| Compound | Symmetry | System | Functional | Volume per atom [Å3/atom] |
|---|---|---|---|---|
| monoclinic SnWO5 | C2 | [010] axis strained uniaxially by +2% | MACE-MPA-0 (machine-learned potential) | 13 |
| Sr2CaAsPO8 | R3m | - | MACE-MPA-0 (machine-learned potential) | 14 |
| orthorhombic Sc4SiSe2S | Pmmm | - | PET-MAD-S 1.6 (machine-learned potential) | 20 |
| Zr2GeC MAX phase | - | (0001) in-plane biaxial strain of +2.25% | DFT-PBEsol | 17 |
| orthorhombic HfSc2Pt2Ag3 | Amm2 | - | DFT-HSE06 | 19 |
| Ag2In2GaSn3 | C222 | +2% biaxial strain in the (100) plane | DFT-r2SCAN | 24 |
| trigonal BaPtTeO6 | P312 | - | DFT-r2SCAN | 15 |
| orthorhombic La2Cu2Cd | Immm | - | optB88-vdW | 23 |
| trigonal La3Y2LuO9 | P3m1 | - | DFT-PBEsol | 14 |
| orthorhombic SrCuTe2 | Cmcm | - | MACE-MPA-0 (machine-learned potential) | 33 |
| tetragonal Hf2IrGe2 | P4/mbm | - | BEEF-vdW | 17 |
| tetragonal Zr2Pd2InP | I-42d | (100) in-plane biaxial strain of +2.25% | DFT-PBEsol | 20 |